Calculated properties

r2SCAN+rVV10 predicts that amorphous B53Si41P6 oxide (remark: a learned potential made the glass; the cells have voids) has a harmonic specific heat at 100 K of 0.303 kJ/(kg K), a harmonic specific heat at 150 K of 0.451 kJ/(kg K), a harmonic specific heat at 200 K of 0.582 kJ/(kg K), a harmonic specific heat at 250 K of 0.696 kJ/(kg K), a harmonic specific heat at 300 K of 0.796 kJ/(kg K) and a harmonic specific heat at 400 K of 0.956 kJ/(kg K).
DFT (r2SCAN) predicts that TiTaZrP metallic glass (atomic ratio Ti:Ta:Zr:P = 46:15:15:24) (remark: a learned potential made the glass) has a harmonic specific heat at 100 K of 0.188 kJ/(kg K), a harmonic specific heat at 150 K of 0.254 kJ/(kg K), a harmonic specific heat at 200 K of 0.289 kJ/(kg K), a harmonic specific heat at 250 K of 0.309 kJ/(kg K), a harmonic specific heat at 300 K of 0.322 kJ/(kg K) and a harmonic specific heat at 400 K of 0.335 kJ/(kg K).